monoclinic TiMo2IrO8 (P2/m) | MACE-MPA-0 (machine-learned potential) | K_0: 203 GPa
Na6BiSbO8 (P2) | DFT-PBE | K_0: 63 GPa